Simulation summary

Mn2SnO4 in Cmmm was studied in DFT-PBEsol (remark: without LO-TO splitting), where its top optical phonon equals 540 cm⁻¹.
tetragonal CuMgBaAs2 in I-4m2, No. 119 was studied in hybrid DFT (HSE06) (remark: doubtful: it relaxed to a cell whose proportions differ from the given one's by over 8%; without LO-TO splitting), where its top optical phonon equals 291 cm⁻¹.
tetragonal SnBaN2 in P4/nmm, No. 129 was studied in DFT (r2SCAN) (remark: without LO-TO splitting), where its top optical phonon equals 645 cm⁻¹.
rhombohedral Au8SF6 in R-3, No. 148 was studied in PET-MAD-S 1.6 (machine-learned potential) (remark: without LO-TO splitting), where its top optical phonon equals 377 cm⁻¹.
BaPtBiO6 in P312 was studied in MACE-MPA-0 (machine-learned potential) (remark: without LO-TO splitting), where its top optical phonon equals 565 cm⁻¹.
Within DFT (r2SCAN), rhombohedral IrLa2Ca in R3m, No. 160 (at 4 GPa) (remark: without LO-TO splitting) is found to have a top optical phonon of 151 cm⁻¹.
hexagonal Mg3BN3 in P6_3/m, No. 176 was studied in DFT-PBEsol (remark: without LO-TO splitting), where its top optical phonon equals 1008 cm⁻¹.
tetragonal Sn4AuNi in P4/mmm, No. 123 was studied in hybrid DFT (HSE06) (remark: without LO-TO splitting), where its top optical phonon equals 163 cm⁻¹.
Within PET-OMAD-S (machine-learned potential), tetragonal BeO in P4_2/mnm, No. 136 (remark: without LO-TO splitting) is found to have a top optical phonon of 962 cm⁻¹. In experiments on BeO (bromellite, P63mc), the highest zone-centre phonon is 1097 cm⁻¹ (Raman).
NbTiMo4 in Cmmm was studied in DFT-PBEsol (remark: without LO-TO splitting), where its top optical phonon equals 270 cm⁻¹.
Within DFT-PBEsol, tetragonal Ga7As6Sb in I-4m2, No. 119 (remark: without LO-TO splitting) is found to have a top optical phonon of 272 cm⁻¹.
MgHf3C4 in Pm-3m was studied in hybrid DFT (HSE06) (remark: without LO-TO splitting), where its top optical phonon equals 567 cm⁻¹.
trigonal Hf2KN3 in P-3m1, No. 164 was studied in PET-OMAD-S (machine-learned potential) (remark: without LO-TO splitting), where its top optical phonon equals 639 cm⁻¹.
trigonal VZr4HfN6 in P3m1, No. 156 was studied in PET-OMat-S (machine-learned potential) (remark: not the ground state; without LO-TO splitting), where its top optical phonon equals 519 cm⁻¹.
tetragonal NiPt2Nb in I-4m2, No. 119 was studied in hybrid DFT (HSE06) (remark: without LO-TO splitting), where its top optical phonon equals 203 cm⁻¹.
ScZrBi in P4/nmm was studied in DFT (r2SCAN) (remark: without LO-TO splitting), where its top optical phonon equals 234 cm⁻¹.